First-principles data

| compound | space group | system | functional | result |
|---|---|---|---|---|
| ZrWNb2 | Fm-3m | on the lattice of ZrWMo2 | MS0 | computed band-gap energy 0.00 eV |
| MoRuNi2 | I-4m2 | - | DFT-r2SCAN | DOS within ~0.2 eV of EF 0.907 states/eV per atom; mean magnitude of the group velocity on the Fermi surface 2.849 10⁵ m/s; polarization-averaged intraband plasma energy 4.441 eV; unscreened plasma energy in the basal plane 4.368 eV; free-carrier plasma energy in the c direction 4.582 eV; (ρλ)_avg over directions 9.543 10⁻¹⁶ Ω m² |